[r²SCAN] in-plane diffusion of C in the Σ = 7 (321)[1̄11] symmetric tilt grain boundary of Ir (fcc) (remark: this method missed its lab check): energy of the segregated solute minus that at its most stable site in bulk Ir = -1.44 eV
[r2SCAN+rVV10] fluorinated (1̄11) facet of m-HfO₂ (θ_F = 18.3 nm⁻²), surface Hf atom (bonded to 3 O and 4 F, and to F of the adsorbate; 2.1 Å below the adsorbate-free surface's top heavy atom) beside intact adsorbed XeF2, coverage 0.76 × 10¹⁴ cm⁻² (remark: the surface is metastable, as it has a lower form; a bond of the surface opens): length of the shortest hafnium–oxygen bond = 1.96 Å, longest Hf–O bond length = 2.28 Å, length of the shortest hafnium–fluorine bond = 2.04 Å, longest Hf–F bond length = 2.39 Å, Hf(surface)-F(adsorbate) bond distance = 2.20 Å
[r2SCAN+rVV10] WO₃ (amorphous), reaction W-O + HF → W-F + H-O of one molecule with one W-O bond, a single typical 1.94 Å bond between the attacked W (bound to 6 O) and the leaving O (bound to 2 W, bond angle 121°) (remark: not checked against measurements; a learned potential made the glass; its cells are open ones, with large voids; the search is unsure in glasses with a metal): E(pre-reaction complex) − E(empty glass) − E(free molecule) = -0.35 eV
[harmonic transition-state theory on r2SCAN+rVV10//rev-vdW-DF2] I elimination from SiI₂OC(CH₃)(CHC(CH₃)(O))* on Sc/Si-terminated ScSi(010), lattice axes ordered c < a < b, yielding SiIOC(CH₃)(CHC(CH₃)(O))* + I* (remark: the same calculation in rev-vdW-DF2 missed its lab check on barriers; further bonds break past the saddle): decadic logarithm of the forward rate coefficient in s⁻¹ at 200 °C = 10.7, decadic logarithm of the forward rate coefficient in s⁻¹ at 300 °C = 11.1, decadic logarithm of the forward rate coefficient in s⁻¹ at 400 °C = 11.3, log10 of the reverse rate constant in s⁻¹ at 300 °C, per site at unit coverages = -0.3
[BEEF-vdW on rev-vdW-DF2 geometries] bare tetragonal SrTiO3(001), SrO-ended, ordered monolayer of the phosphonic acid C18H39O3P (R-PO(OH)2 → RPO3H* + H*, R = octadecyl, H* on a surface anion), 2-molecule cell, 2.2 molecules/nm² (remark: this kind of calculation missed its lab check; such changes were mostly too negative; protons moved, so the layer isn't quite the equation's product; includes a rearrangement of the surface): coating-induced vacuum level shift without band bending = 2.05 eV
[DD-r2SCAN] gallium nitride, pair made of S replacing N and Mn replacing Ga, M_tot = 3 μ_B at q = +2, M_tot = 4 μ_B at q = +1 (remark: the pair isn't bound at some charges; such values missed their lab check): energy released on relaxing charge state +2 from the equilibrium geometry of charge state +1 to its own = 0.51 eV, Huang–Rhys S of the final charge state +2 after a vertical transition at the geometry of charge state +1 = 11, 1D effective phonon energy ħΩ, charge +2, +2/+1 CCD = 37 meV, energy released on relaxing charge state +1 from the equilibrium geometry of charge state +2 to its own = 0.61 eV, Huang–Rhys S of the final charge state +1 after a vertical transition at the geometry of charge state +2 = 13, 1D effective phonon energy ħΩ, charge +1, +2/+1 CCD = 40 meV
[HSE06 on r2SCAN geometries] amorphous gallium-zinc oxide (2:1 Ga:Zn), O atom (bonded to 2 Ga and 1 Zn; 3.85 Å from the defect) (the lower in coupling of 2 such) at interstitial H (charge +1; as a hydroxyl; nearest metals Zn at 2.4 Å, Zn at 2.5 Å, Ga at 2.6 Å, Zn at 2.7 Å and Ga at 3.0 Å) (remark: such values missed their lab check; a learned potential made the glass; includes a lasting rearrangement of the glass; the sign means little, as η is near 1): C_Q (e²qQ/h) of ¹⁷O = -3.07 MHz
[PBE0-D3(BJ)//ωB97X-D3(BJ)] an intermediate of the gas-phase protolysis RhF6 + CH3SH → Rh(CH3S)F5 + HF, quartet, whose only reacting bonds are the old Rh-F and the new H-F (remark: not checked against measurements): enthalpy at 298 K with respect to the infinitely separated reactants = -223.1 kJ/mol
[r2SCAN ΔSCF on r2SCAN+rVV10 geometries] Ru(0001) (clean surface), C atom (bonded to 3 H and C; one of 8 alike) of intact adsorbed Ti(OiPr)4, coverage 0.63 × 10¹⁴ cm⁻² (remark: its lab check passed, but had no case like this): binding energy of the C 1s photoemission line (zero at the Fermi level, calibrated using one measured line) = 284.95 eV
[ωB97M-V/SMD//B3LYP-D4] the aqueous cleavage of the In-O bond of [In(OH)3-OSi(OH)3]⁻ (a cluster model of a silicate of In) by H2O2 (keeping its O-O bond), 3 further explicit waters, etchant at 1 mol/L, a path on which the metal first binds the new group (remark: this method missed its lab check; includes the metal's uptake of water; the metal may hold too few waters; forms with a further bridge, which can be much lower, were left out): ΔG(separated reactants → product complex) at 25 °C = 5.2 kJ/mol
[RPBE on r2SCAN geometries] In on Ru's site in amorphous Ru50Zr50, mean over sites (remark: not checked against measurements; a learned potential made the glass; sites were chosen for an easy hop of the host's atom): jump barrier into an adjacent ruthenium vacancy = 0.73 eV
[r2SCAN+rVV10] wurtzite Al₀.₆₇Sc₀.₃₃N(0001) film sandwiched between two Mo(110) electrodes under short-circuit boundary conditions, 8 cation planes thick, ordered alloy with zigzag chains of the rarer cation, bcc Mo strained to fit the film, abrupt single-domain model, with 1/3 N removed for each outermost cation at its top interface, polarized away from the top interface, at the interface that the polarization points away from (remark: not checked against measurements): interface distance d from the film's terminal cations to the electrode's first atomic layer = 2.41 Å, corrugation of the electrode plane nearest the film = 0.57 Å, electrode Bader charge (half nearest the interface) = 0.29 e/nm², average Bader charge per N atom in the film's outermost N layer = -2.00 e, signed distance from the film's outermost cation plane to its outermost nitrogen atom (outward positive) = 0.75 Å
[rev-vdW-DF2] CH3CHCH2 adsorbed on Al/Ru-terminated RuAl(110) (remark: this method missed its lab check on binding energies): G_ads (harmonic), 10 Pa, 200 °C = -0.09 eV, G_ads (harmonic), 10 Pa, 300 °C = 0.18 eV, G_ads (harmonic), 10 Pa, 400 °C = 0.44 eV
[HSE06] zinc oxide, pair made of N replacing O and In replacing Zn, charge +1, spin 1/2, about C1 symmetry, nucleus: Zn with 3 O at 1.95 to 1.99 Å and 1 N at 1.99 Å, 1.99 Å from the atom with the most spin (remark: the isotropic part lacks core polarization): isotropic hyperfine coupling constant of ⁶⁷Zn = -14.1 MHz, axial component (A∥ − A_iso)/2 of the ⁶⁷Zn hyperfine tensor = 3.73 MHz
[r2SCAN+rVV10] clean Si(001)-2×1, strained by +3.0% in its plane, neutral N atom on Si's site, 2.51 nm² cell (remark: this method missed its lab check; a bare dimer is flat rather than buckled in some state; includes a rearrangement of the surface; its electronic state is in doubt; on this stretched face a flat dimer may be lower): segregation energy to the 3rd atomic layer from the 9th, between the dimer rows (negative = energetically favored) = 0.05 eV
[HSE06 on r2SCAN geometries] amorphous indium-gallium oxide (1:1 In:Ga), O atom (bonded to 3 In and 1 Ga; 3.53 Å from the defect) at interstitial H (charge -1; as H on metal; nearest metals Ga at 1.5 Å, Ga at 2.6 Å, Ga at 2.9 Å, In at 2.9 Å and Ga at 3.0 Å) (remark: such values missed their lab check; a learned potential made the glass; usually not the lowest form at this charge; includes a lasting rearrangement of the glass): C_Q (e²qQ/h) of ¹⁷O = 4.05 MHz
[r2SCAN-D4//ωB97X-D3(BJ)] gas-phase formation of Rh(OOH)F₅ and HF from RhF₆ and H₂O₂ by protonolysis (remark: the same calculation in ωB97M-V missed its lab check on transition metals' reaction enthalpies; spin-contaminated; a ground state's spin is unsure; a species has a lower, rearranged form): reaction enthalpy ΔHr (298 K) = -89.0 kJ/mol
[harmonic transition-state theory on RPBE//rev-vdW-DF2] the reaction CH3N* → CH3* + N* on Al-terminated Ni2Al3(10-11): decadic logarithm of the forward rate coefficient in s⁻¹ at 200 °C = -1.0, decadic logarithm of the forward rate coefficient in s⁻¹ at 300 °C = 1.7, decadic logarithm of the forward rate coefficient in s⁻¹ at 400 °C = 3.6, log10 of the reverse rate constant in s⁻¹ at 300 °C, per site at unit coverages = -10.1
[rev-vdW-DF2] reaction Si2H6* → 2 SiH3* on Ni/Si-terminated NiSi(111) precovered with 1.9 dmap per nm², 1.54 nm² cell, dmap: 1-dimethylamino-2-propoxide (remark: not checked against measurements; an adsorbed state may be short-lived; the layer has a lower arrangement that the search missed): reaction energy E_rxn, non-interacting separate adsorbates = -1.42 eV
[DD-PBE0 on HSE06 geometries] alpha-quartz silica, pair made of Zr replacing Si and S replacing O, charge +1, spin 1/2, about C1 symmetry, nucleus: O with 1 Si at 1.61 Å and 1 Zr at 1.90 Å, 2.91 Å from the atom with the most spin: ¹⁷O isotropic hyperfine coupling constant = -4.57 MHz, anisotropic ¹⁷O hyperfine coupling constant b (A∥ = a + 2b) = -2.53 MHz, CQ(¹⁷O) = -2.90 MHz, Voronoi atomic spin population ρ = 0.015 electrons
[r2SCAN on HSE06 geometries] ordered Hf₀.₅Zr₀.₅O₂ in Pc, #7, pair made of W replacing Hf and Ga replacing Hf, polar orthorhombic phase, Hf and Zr in alternate (001) planes, charge 0, spin 1/2, about C1 symmetry, nucleus: Zr with 7 O at 2.06 to 2.27 Å, 3.39 Å from the atom with the most spin (remark: hardly checked against measurements for such a metal; the isotropic part is numerically unsure by about 3 MHz; the isotropic part lacks core polarization; in a test radical the isotropic part was over 25% off the all-electron value): ⁹¹Zr Fermi contact term A_iso = -7.59 MHz
[G0W0@ωB97X-D3(BJ)//ωB97X-D3(BJ)] gaseous AlH2Et, name: ethyldihydridoaluminium (remark: not checked against measurements): vertical ionization energy from occupied level 8 (counted from the HOMO, degenerate levels as one) = 20.2 eV, vertical ionization energy from occupied level 9 (counted from the HOMO, degenerate levels as one) = 24.0 eV
[HSE06 on r2SCAN+rVV10 geometries] antiparallel MgCl₂/SnS₂ heterobilayer with AbC BaC stacking (MgCl₂ on top), stacking listed bottom to top, anions in uppercase, layers strained to a common in-plane lattice constant (remark: not checked against measurements): valence-band maximum (VBM) aligned to the vacuum above the slab (at a fraction 0.28 of the Γ→M line) = -7.302 eV, VBM weight on layer 1 from the bottom = 100 %, VBM weight on layer 2 from the bottom = 0.00 %, CBM energy at the M point referenced to the top-surface vacuum level = -4.855 eV, layer-projected weight of the conduction band minimum (CBM) on layer 1 from the bottom = 100 %, layer-projected weight of the conduction band minimum (CBM) on layer 2 from the bottom = 0.00 %
[PBE0-D3(BJ)] gas-phase reaction Mg(Me-amd)2 + H2O → Mg(OH)(Me-amd) + HMe-amd, Me-amd: N,N'-dimethylacetamidinato (remark: not checked against measurements): reaction entropy ΔSr (298 K, 1 bar) = 58 J/(mol K)
[HISS + transition-state theory with r2SCAN prefactors] O vacancy in amorphous In–Hf–Zn–O with a cation ratio In:Hf:Zn of 3:1:2, site-averaged (remark: a learned potential made the glass; not checked against measurements): log10 vacancy hopping rate [s⁻¹], lowest-Ea jump, charge +2, 100 °C = 5.3
[HISS] O_i near the SiO₂/4H-SiC interface on the polar c-plane faces, 4.6 Å into the 4H-SiC from interface 1, the Si face, (0001), of 4H-SiC against SiO2, bonded to 1 C + 1 Si at charge 0, bonded to 3 Si at charge -2, Fermi level at the VBM of 4H-SiC, against O2 molecules (remark: one site in one model; not checked against measurements): formation energy, charge state 0 = 0.30 eV, formation energy, charge state -2 = 6.94 eV
[B3LYP-D4/C-PCM with 12 explicit outer waters] aqueous [InBr2(H2O)4]⁺, octahedral, singlet: In–Br bond length (avg.) = 2.632 Å, ⟨r(In–OH2)⟩ = 2.246 Å, number of hydrogen bonds donated to outer-sphere water molecules = 8, nHB accepted from outer-shell waters = 4
[HSE06 on r2SCAN geometries] amorphous indium-zinc oxide (1:2 In:Zn), nearest metal to an H on metal at an O vacancy holding two H (charge +2) (remark: such values missed their lab check; a learned potential made the glass): mean absolute ⁶⁷Zn quadrupolar coupling constant C_Q over 6 sites where that atom is Zn = 20.0 MHz, smallest magnitude of C_Q = e²qQ/h for ⁶⁷Zn among 6 sites where the species is Zn = 10.3 MHz, max abs(C_Q) of ⁶⁷Zn over 6 sites where the atom is Zn = 30.6 MHz, SD (1σ) of abs(C_Q) for ⁶⁷Zn over 6 Zn sites = 7.1 MHz
[HISS] Ga dangling bond (backed by three N) with Si in place of the Ga near the interface of HfO2 on GaN(0001), 0.7 Å deep in GaN, interface 1, Ga-face (0001) GaN/HfO₂ (remark: one site in one model; shallow levels aren't counted): preferred charge state in the p-type limit (Fermi level at the GaN VBM) = 2 e, lowest-energy charge state with the Fermi level at the GaN CBM = 0.00 e
[PBEsol on rescaled r2SCAN geometries] an extra Cl atom in amorphous TiN, in one cell, at the highest saddle of the easiest endless path, with nearby atoms Ti 2.23, Ti 2.39, Ti 2.46, Ti 2.54, N 2.55, Ti 2.66, Ti 2.76 Å away, without zero-point energy (remark: not checked against measurements; the glass itself settled at a site, which makes this unsure; a site's energy may be too low, if the glass itself settled; a most stable site has a host atom moved to another place, and a lower one may have been missed; one hop may have a higher saddle; the chain of hops may not join up in DFT; for H in metallic glasses such barriers are mostly above the measured ones; a learned potential made the glass): energy barrier to diffusion E_diff = 4.67 eV
[r2SCAN+rVV10] gallium dangling bond back-bonded to three nitrogen atoms near the interface of SiO₂ on polar GaN faces, 0.7 Å into the GaN from interface 1, the Ga face, (0001), of GaN against SiO2, total charge 0, reaction: among the atoms of Ga-H + HF, a step that breaks Ga-H and F-H and forms Ga-F, Ga-H and H-H (remark: one path at one site in one model; a more direct path may be much lower; an end point may not be fully relaxed; the path dips below its start; not checked against measurements): forward energy barrier = 0.18 eV
[LDA] rs-Al₀.₇₅Sc₀.₂₅N with 2.08 cation% Mg and 2.08 cation% Zr, fully relaxed Al₃₄Sc₁₂ZrMgN₄₈ supercell, one special quasi-random structure (remark: the same calculation in HSE06 missed its lab check): calculated band gap Eg (counting any defect levels) = 1.40 eV